Simulation summary

crystal  space group  case  functional  remark  largest atomic spin magnetic moment [μB]
La₃FeAl₂O₉  P4/mmm, no. 123  -  LAK  doubtful  4.025
CrTaO₄ (chromium tantalate)  Cmmm, no. 65  -2% biaxial strain in the (001) plane  HSE06  -  2.870